- Ta2TiC3 (space group P-3m1), neutral tantalum on the titanium site, 48-atom cell: r2SCAN+SOC density of states within about 0.4 eV of the Fermi level 0.303 states/eV per atom
- Mn3Rh2Se8 (space group C2/m), cobalt atom occupying a rhodium lattice site, 1 in 4: r2SCAN (remark: not the ground state) density of states within about 0.4 eV of the Fermi level 0.245 states/eV per atom, spin polarisation near the Fermi level 58.69 %, net spin moment of the cell 22 μB, largest spin moment on one atom 4.450 μB
- Ti3Nb3Ge2Si (space group P31m): MS-B86bl density of states within about 0.4 eV of the Fermi level 0.762 states/eV per atom
- TiCu2Ag2Al (space group Amm2): LDA density of states within about 0.4 eV of the Fermi level 0.395 states/eV per atom
- Pt2ZnGa2 (space group P-3m1), silver atom occupying a platinum lattice site, 16.7% Ag: MS-PBEl density of states within about 0.4 eV of the Fermi level 0.254 states/eV per atom
- Ti6C5F (space group C2/m), neutral missing carbon atom (site 2 of 3), 36-atom cell: r2SCAN+rVV10 density of states within about 0.4 eV of the Fermi level 0.337 states/eV per atom
- Sc2NbZn (space group P4/mmm), neutral Sc-on-Nb antisite, 32-atom cell: r2SCAN+SOC density of states within about 0.4 eV of the Fermi level 0.863 states/eV per atom
- Mn4GeS8 (space group R-3m), neutral germanium interstitial, 26-atom cell: PBEsol density of states within about 0.4 eV of the Fermi level 0.558 states/eV per atom, spin polarisation near the Fermi level -37.12 %, net spin moment of the cell 21.04 μB, largest spin moment on one atom 3.144 μB